Calculated properties

With r2SCAN meta-GGA, we obtain for the (11-20) surface of Ni2In-type MnCoSi [P63/mmc] a work function φ of 4.69 eV. With r2SCAN meta-GGA, we obtain for LuOSe [C2/m, #12] (temperature: 300) a LTC in the direction of easiest heat flow at 300 K from the phonon Boltzmann equation at the r2SCAN level of 9.42 W/mK, an isotopically pure average lattice thermal conductivity at 300 K (r2SCAN, BTE) of 8.63 W/mK, a four-phonon (4ph) share of scattering among the phonons responsible for heat transport at 300 K from the Peierls–Boltzmann equation in r2SCAN of 5.8 %, a thermal-conductivity-weighted median phonon mean free path at 300 K from r2SCAN BTE calculations of 26.8 nm, an aa component of the lattice thermal conductivity tensor at 300 K (BTE with r2SCAN force constants) of 9.38 W/mK and a b-axis lattice thermal conductivity at 300 K from the Boltzmann transport equation with r2SCAN of 8.44 W/mK. With r2SCAN meta-GGA, we obtain for K2LiVO4 [C2/m] an aa component of the lattice thermal conductivity tensor at 300 K (BTE with r2SCAN force constants) of 1.32 W/mK, a b-axis lattice thermal conductivity at 300 K from the Boltzmann transport equation with r2SCAN of 1.08 W/mK, a κL,c(300 K) from DFT (r2SCAN) + phonon BTE of 1.07 W/mK, a thermal-conductivity-weighted median phonon mean free path at 300 K from r2SCAN BTE calculations of 4.1 nm, an isotopically pure average lattice thermal conductivity at 300 K (r2SCAN, BTE) of 1.16 W/mK and a four-phonon (4ph) share of scattering among the phonons responsible for heat transport at 300 K from the Peierls–Boltzmann equation in r2SCAN of 34.0 %. Calculations on mercury tungsten oxide (Hg2WO4) [C2/c, #15] (temperature: 300, mass of: Hg, mass: 65.4) with Boltzmann equation in r²SCAN+U+rVV10, with Hg's mass set to 65.4 yield an orientation-averaged phonon thermal conductivity at 300 K from the Boltzmann transport equation using r²SCAN+U and a modified mass for one element of 3.07 W/mK, a phonon thermal conductivity κph in the best heat-conducting direction at 300 K with the mass of one atomic species altered (Boltzmann transport, r2SCAN with a Hubbard U correction) of 5.50 W/mK, a κ_lat along the lowest-conductivity axis (T = 300 K, BTE, r²SCAN+U, mass of one atomic species changed) of 1.34 W/mK, a ratio of highest to lowest directional lattice thermal conductivity at 300 K from the Boltzmann transport equation with r2SCAN+U and a modified atomic mass for one element of 4.11, a mean lattice thermal conductivity κl at 300 K with all elements monoisotopic and one assigned a different mass (Boltzmann transport, r2SCAN with a Hubbard U) of 3.07 W/mK and a mean phonon Γ/ω at 300 K (r2SCAN+U BTE, atomic mass of one species altered) of 3.11 %. Calculations on Ni2V8O15 [C2/c] with r²SCAN, for the best-conducting or the mean polarisation (remark: above a zero of ε1 at 0.29 eV that is too damped to count) yield a lowest plasmon energy (best-conducting or mean polarization) of 11.22 eV. With r2SCAN meta-GGA, we obtain for Heusler Fe2VAl an enthalpy of formation of -0.26 eV per atom. With phonons at Γ and the response to a field (r²SCAN+rVV10), we obtain for Mg4HgCd2ZnSb16 [P1, #1] a static dielectric constant used in AMSET of 13.8 and an effective polar-mode energy Epo of 13 meV. Calculations on iron vanadium oxide (FeVO3) [Pna21, #33] with r²SCAN+U yield a B0 of 201 GPa.